## Fe0.75Al0.25F3 (R-3c, No. 167), randomly mixed alloy
r²SCAN+U results
mean Fe–F NN distance: 1.93 Å
mean Al–F NN distance: 1.82 Å

## Mn0.75Zn0.25Pd (P4/mmm, No. 123), randomly mixed alloy
DFT (r2SCAN) results
⟨dNN(Mn–Mn)⟩: 2.85 Å
mean Mn–Zn NN distance: 2.87 Å
mean Mn–Pd NN distance: 2.70 Å
⟨dNN(Zn–Zn)⟩: 2.89 Å
mean Zn–Pd NN distance: 2.68 Å

## Co0.233Fe0.767Al (Pm-3m, No. 221), randomly mixed alloy
DFT (r2SCAN) results
mean Co–Al NN distance: 2.47 Å
mean Fe–Al NN distance: 2.52 Å

## MnIr0.75Ga0.25 (P4/mmm), random alloy
DFT (r2SCAN) results
mean Mn–Ir NN distance: 2.67 Å
mean Mn–Ga NN distance: 2.70 Å
⟨dNN(Ir–Ir)⟩: 2.76 Å
mean Ir–Ga NN distance: 2.69 Å
⟨dNN(Ga–Ga)⟩: 2.93 Å

## Pb0.491Ca0.509S (Fm-3m), random alloy
r²SCAN+rVV10 results
mean Pb–S NN distance: 2.96 Å
mean Ca–S NN distance: 2.87 Å

## ZnAl1.25Ga0.75O4 (Fd-3m, No. 227), randomly mixed alloy
DFT (r2SCAN) results
mean Al–O NN distance: 1.92 Å
mean Ga–O NN distance: 1.98 Å

## Ir0.746Al0.254 (Fm-3m, No. 225), randomly mixed alloy
DFT (r2SCAN) results
⟨dNN(Ir–Ir)⟩: 2.72 Å
mean Ir–Al NN distance: 2.68 Å
⟨dNN(Al–Al)⟩: 2.82 Å

## Sc2S2.65Se0.35 (Fddd, No. 70), randomly mixed alloy
DFT (r2SCAN) results
mean Sc–S NN distance: 2.58 Å
mean Sc–Se NN distance: 2.68 Å

## Sc0.108Y0.892N (Fm-3m, No. 225), randomly mixed alloy
DFT (r2SCAN) results
mean Sc–N NN distance: 2.37 Å
mean Y–N NN distance: 2.44 Å

## Cr0.5Fe0.5B4 (Pnnm, No. 58), randomly mixed alloy
DFT (r2SCAN) results
mean Cr–B NN distance: 2.15 Å
mean Fe–B NN distance: 2.15 Å

## Sr3V0.75Ti1.25O7 (I4/mmm, No. 139), randomly mixed alloy
r²SCAN+U results
mean V–O NN distance: 1.94 Å
mean Ti–O NN distance: 1.96 Å

## Ca3Ge0.762Pb0.238O (Pm-3m, No. 221), randomly mixed alloy
DFT (r2SCAN) results
mean Ca–Ge NN distance: 3.34 Å
mean Ca–Pb NN distance: 3.38 Å